Computed values

Formula; Method; Remark; ΔG_ads (harmonic approximation, 200 °C, 10 Pa) [eV]; ΔG_ads (harmonic approximation, 300 °C, 10 Pa) [eV]; ΔG_ads (harmonic approximation, 400 °C, 10 Pa) [eV]
Al(N(CH3)2)2Cp adsorbed on Al/Cu-terminated η2-CuAl(001) (axes b < c < a); optB88-vdW//rev-vdW-DF2; "the same calculation in rev-vdW-DF2 missed its lab check on binding energies; an adsorbate's ring lies on the surface, and has nearly left its metal"; -1.62; -1.25; -0.89